First-principles data

* CaIn2PbI5Br (space group No. 1): r²SCAN formation energy per atom -1.1 eV/atom
* Ba2CaSnS4 (space group No. 10): r²SCAN formation energy per atom -1.9 eV/atom
* Cs2AgCl (space group No. 123): r²SCAN formation energy per atom -1.1 eV/atom
* TiLiB (space group No. 63): GGA-PBEsol formation energy per atom -0.4 eV/atom
* Ga2Al5P7 (space group No. 44): GGA-PBEsol formation energy per atom -0.5 eV/atom
* PdV (space group Pm-3m): PET-OMat-S (machine-learned potential) formation energy per atom 0.0 eV/atom
* BaSrLa2Pt8 (space group No. 71): WC (remark: doubtful: it includes the strain energy of another functional's geometry) formation energy per atom -0.8 eV/atom
* HgMg3S2Te2 (space group P3m1): GGA-PBEsol formation energy per atom -0.8 eV/atom